rigid-ion Morse (force field) run on cubic Mg6O8Ti (Fm-3m, #225), [001] axis strained uniaxially by -1% finished: volume = 10.3 Å³/atom